a free-standing (101) film of 8 cation layers cut from polar orthorhombic (Pca21) Hf0.5Zr0.5O2 (polar axis c, Hf and Zr in alternate planes, at +3% biaxial strain, bare) was studied in r2SCAN+rVV10 (remark: not checked against measurements), where its tension-positive in-plane stress of the strain-matched bulk in the direction of the 5.19 Å cell edge equals 11.35 GPa, its bulk in-plane stress normal to the 5.19 Å cell axis at the film's strain (negative if compressive) equals 6.68 GPa and its magnitude of the in-plane shear stress along the 5.19 Å cell edge in the bulk crystal at the same strain equals 0.04 GPa.